Within r²SCAN, Pd1 Ru2 Sc3 Sn3 (space group P-62m) is found to have an elastic constant C11 of 211 GPa, an elastic constant C12 of 106 GPa, an elastic constant C13 of 96.6 GPa, an elastic constant C33 of 146 GPa and an elastic constant C44 of 60.9 GPa.
NH4ZnBP2O8 (space group P-1) was studied in r²SCAN, where its elastic constant C45 equals -8.6 GPa, its elastic constant C46 equals 3.1 GPa and its elastic constant C56 equals -5.9 GPa.
Within r²SCAN, Ca3 La1 Rh8 (space group R3m) is found to have an elastic constant C11 of 212 GPa, an elastic constant C12 of 104 GPa, an elastic constant C13 of 99.1 GPa, an elastic constant C33 of 217 GPa, an elastic constant C44 of 44.8 GPa and an elastic constant C14 of -9.6 GPa.
Within r²SCAN, Al4 Au3 La2 Ni1 (space group P-4m2) is found to have an elastic constant C11 of 168 GPa, an elastic constant C12 of 58.4 GPa, an elastic constant C13 of 84.2 GPa, an elastic constant C33 of 142 GPa, an elastic constant C44 of 27.5 GPa and an elastic constant C66 of 29.0 GPa.
Within r²SCAN, Ag1 Ba1 F6 (space group P-1) is found to have an elastic constant C45 of 4.5 GPa, an elastic constant C46 of 2.4 GPa and an elastic constant C56 of 7.3 GPa.
Within r2SCAN+U, Cr1 Ge1 Ir1 O6 (space group P4₂nm) is found to have an elastic constant C11 of 321 GPa, an elastic constant C12 of 223 GPa, an elastic constant C13 of 165 GPa, an elastic constant C33 of 533 GPa, an elastic constant C44 of 139 GPa and an elastic constant C66 of 237 GPa.
Fe1 Nb1 Te3 (space group P2₁/m) was studied in r2SCAN+rVV10, where its elastic constant C44 equals 27.0 GPa, its elastic constant C55 equals 19.9 GPa, its elastic constant C66 equals 15.3 GPa, its elastic constant C15 equals -3.9 GPa, its elastic constant C25 equals -1.3 GPa and its elastic constant C35 equals -18.2 GPa.
Mg3Ni2Pd (space group P4/mmm) was studied in r²SCAN, where its elastic constant C11 equals 130 GPa, its elastic constant C12 equals 83.0 GPa, its elastic constant C13 equals 82.2 GPa, its elastic constant C33 equals 133 GPa, its elastic constant C44 equals 73.5 GPa and its elastic constant C66 equals 74.3 GPa.
B2 O6 Rb1 Sb1 (space group Cc) was studied in r²SCAN, where its elastic constant C44 equals 61.2 GPa, its elastic constant C55 equals 85.5 GPa, its elastic constant C66 equals 39.8 GPa, its elastic constant C15 equals 30.8 GPa, its elastic constant C25 equals 22.1 GPa and its elastic constant C35 equals 5.0 GPa.
Within r²SCAN, Ir3 Mn1 Zn2 (space group Cmmm) is found to have an elastic constant C11 of 393 GPa, an elastic constant C12 of 115 GPa, an elastic constant C13 of 190 GPa, an elastic constant C22 of 399 GPa, an elastic constant C23 of 183 GPa and an elastic constant C33 of 326 GPa.
Ni4 Ta1 (space group I4/m) was studied in r²SCAN, where its elastic constant C11 equals 326 GPa, its elastic constant C12 equals 178 GPa, its elastic constant C13 equals 205 GPa, its elastic constant C33 equals 293 GPa, its elastic constant C44 equals 125 GPa and its elastic constant C66 equals 84.7 GPa.
Au3 Ba1 La1 (space group Cmcm) was studied in r²SCAN, where its elastic constant C11 equals 68.9 GPa, its elastic constant C12 equals 32.4 GPa, its elastic constant C13 equals 48.7 GPa, its elastic constant C22 equals 99.1 GPa, its elastic constant C23 equals 55.7 GPa and its elastic constant C33 equals 84.7 GPa.